DFT results

formula	symmetry	case	theory	remark	result
La2RuVO6	P4/mmm	under 7.5 GPa pressure	WC	doubtful	density of states within about 0.2 eV of the Fermi energy 0.503 states/eV per atom; maximum site-projected spin moment 1.161 μB
CoPt3Ge2Si2	P4mm	-	WC	-	density of states within about 0.2 eV of the Fermi energy 0.217 states/eV per atom
LiBaPrTeO6	F-43m	-	DFT-PBE	doubtful	density of states within about 0.2 eV of the Fermi energy 0.825 states/eV per atom; spin polarisation near the Fermi level 100 %; maximum site-projected spin moment 1.930 μB
NbCo2Al	P4/mmm	-	DFT-r2SCAN	-	density of states within about 0.2 eV of the Fermi energy 0.684 states/eV per atom; mean magnitude of the group velocity on the Fermi surface 4.083 10⁵ m/s